With r2SCAN, we obtain for Ti₂Pt₃Ni₃ in Pmmm (remark: doubtful: the average over energy may be far from the value at the Fermi level itself, and can even change the other way) a mean density of states in a window of roughly ±0.4 eV centred on EF of 0.532 states/eV per atom.
Calculations on Pb substituting for Al (site 1 of 2) in Ga3Al2BAs6 in P1 (1 in 4) with PBEsol+D3(BJ) (remark: doubtful: it includes the strain energy of another functional's geometry) yield a substitution energy E_sub of 1.97 eV.
Calculations on Au₄SnGeSb₂ in Imma with LDA yield a mean density of states in a window of roughly ±0.4 eV centred on EF of 0.421 states/eV per atom.
Calculations on Zr₃CP in Cmcm with PET-MAD-S 1.6 (machine-learned potential) yield a minimum optical phonon frequency ω_min at the Γ point (imaginary modes negative) of 117.6 cm^-1.